Simulation summary

We ran GGA-PBE on a P substitutional on Si in SiGe7 (P-43m, No. 215) (1/4 substitution) and found that its length of lattice vector a is 5.737 Å, its ⟨d_NN⟩ (dopant site, 4-fold coordination) is 2.463 Å and its relative change in mean atomic volume is 0.530 %.

When HfZr3Al4N8 (P-3m1, No. 164) is calculated with PET-OMat-S (machine-learned potential), the ΔE_f is -1.20 eV per atom.